formula, case, functional, remark, result
am-HfO2 with a surface F concentration of 6.7 at./nm², "N atom (bonded to 2 H and N, and to Hf of the surface; one of 2 alike) of intact adsorbed N2H4, coverage 0.84 per nm²", r²SCAN ΔSCF on r²SCAN+rVV10 geometries, "its lab check passed, but had no case like this; one small patch, and a learned potential made the glass; the surface is metastable, as it has a lower form; a bond of the surface opens", "N 1s core-level binding energy (CLBE, from the surface's pre-adsorption vacuum level, aligned to one measured peak) 407.46 eV"
"β-Si3N4(0001) (6.0 NH2/nm², 6.0 NH/nm²)", "N atom (in BClH3N2; bonded to 2 H and N; donating an H bond to N) of the adsorbed product of the step N-BCl2* + N2H4 → N-BCl(NHNH2)* + HCl (earlier: BCl3 binds at N-H and loses Cl as HCl), coverage 0.67 per nm²", PBEsol ΔSCF on r²SCAN+rVV10 geometries, "its lab check passed, but had no case like this; the product may have lower forms", "N 1s core-level binding energy (CLBE, from the surface's pre-adsorption vacuum level, aligned to one measured peak) 403.47 eV; N 1s CLS relative to the substrate component 2.92 eV"